YPdLi4 (F-43m) was studied in r2SCAN-L, where its mean atomic volume equals 17 Å³/atom.